Calculated properties

Within HSE12s, BaPbF6 (R-3) is found to have a calculated energy band gap of 5.77 eV.
Within SevenNet-0 (machine-learned potential), ZnCo₂In (P4/mmm, tetragonal) (remark: doubtful: it relaxed to a cell whose proportions differ from the given one's by over 8%) is found to have an E_f of 0.11 eV/atom.
Within GGA-PBEsol, B3Al2P2Sb3 (R3m) is found to have a volume per atom of 18.9 Å³/atom.
Within r²SCAN, K₄SnGeSe₂Te₂ (Pm, monoclinic) is found to have a volume per atom of 37.8 Å³/atom.
BaSrAg₂S₂Se (Cm, monoclinic) was studied in r²SCAN, where its mean electronic dielectric constant ε∞ equals 6.109 and its zero-frequency electronic refractive index (directional average) equals 2.472.
Within SevenNet-l3i5 (machine-learned potential), NbMo₃CN₃ (P3m1, trigonal) is found to have a volume per atom of 10.6 Å³/atom.
Ni₅Ag (Cmmm, orthorhombic) (cell parameters taken from Ni₅In) was studied in r²SCAN, where its average nearest-neighbor distance equals 2.485 angstrom and its ⟨dNN⟩ (Ag site, 12-fold coordination) equals 2.606 angstrom.
Within GW (G₀W₀@r2SCAN), SrC₂ (P4₂/mnm, tetragonal) is found to have a calculated energy band gap of 4.20 eV.
ZnCd3C4N8 (R-3m) was studied in GGA-PBEsol, where its isotropic aggregate VS equals 2.337 km s⁻¹ and its Debye temperature (elastic) equals 339.4 K.
Within LDA, NbWMoSi₆ (Fmm2, orthorhombic) is found to have a volume per atom of 13.5 Å³/atom.
Within HSE, Rh₃Cu₆InSn₂ (C2/m, monoclinic) (+4.5% shear deformation between [010] and [100]) is found to have a calculated energy band gap of 0.00 eV.
Within DD-RSH-CAM+SOC, BClBrI (P2₁/m, monoclinic) is found to have a calculated energy band gap of 6.35 eV.
Na5CuSb2 (R-3m) was studied in evGW0@r2SCAN, where its calculated energy band gap equals 1.05 eV.
RhCu₂Ga (P4/mmm, tetragonal) (uniaxially strained by +3% along [110]) was studied in SevenNet-0 (machine-learned potential), where its volume per atom equals 13.1 Å³/atom.
Within GAM, Pd₆InSn (Fm3̄m, cubic) is found to have a density of states N(E) averaged over approximately EF ± 0.2 eV of 0.627 states/eV per atom.
Within r²SCAN, Al5As3Sb2 (I-4m2) is found to have a minimum optical phonon frequency ω_min at the Γ point (imaginary modes negative) of 59.78 cm^-1, a lattice thermal conductivity (κxx + κyy + κzz)/3 at room temperature of 37.20 W/(m K), a phonon thermal conductivity perpendicular to the c-axis at room temperature of 44.08 W/(m K) and an orientation-averaged phonon thermal conductivity at room temperature for isotopically pure material of 37.79 W/(m K).
Within HSE06+BSE, cubic ZnO₂ is found to have an exciton binding energy (lowest direct state) of 1.239 eV, a lowest dipole-allowed exciton energy of 3.346 eV and a real part of the complex refractive index at 589 nm with excitonic effects of 1.927.
In₂GeTe (I4̄2d, tetragonal) (biaxially strained by -0.8% in the (001) plane) was studied in vdW-DF-cx, where its E(ε) − E(0) equals 0.508 meV atom⁻¹ and its average in-plane normal stress (+ tensile, − compressive) equals -0.452 GPa.
Within SevenNet-0 (machine-learned potential), TaTiFe₄ (F4̄3m, cubic) is found to have an aggregate compressional wave velocity VP of 4.577 km s⁻¹, an isotropic aggregate VS of 2.248 km s⁻¹ and a Debye temperature (elastic) of 321.1 K.
Rb₂ZnBr₄ (I4/mmm, tetragonal) was studied in N12-SX, where its calculated minimum direct energy gap equals 3.779 eV.
Within r²SCAN, CoInO₄ (P2₁/c, monoclinic) is found to have a magnetic moment of 0.33 μB per atom.
LaAsO4 (I41/amd) (on the lattice of LaVO4) was studied in HSE, where its calculated minimum direct energy gap equals 6.067 eV.
Ra₂MgF₆ (I4/mmm, tetragonal) (cell parameters taken from Ba₂MgF₆) was studied in r²SCAN, where its average nearest-neighbor distance equals 2.253 angstrom and its ⟨dNN⟩ (Ra site, 12-fold coordination) equals 2.888 angstrom.
Within GGA-PBEsol, V₆Pd₂CuAu (Amm2, orthorhombic) (uniaxially strained by -3% along [001]) (remark: without LO-TO splitting) is found to have a highest optical phonon frequency at Γ of 318 cm^-1.